With r²SCAN, we obtain for NaBS2 [I-42d] a density of 2.46 g/cm³ and a cohesive energy of 4.13 eV/atom.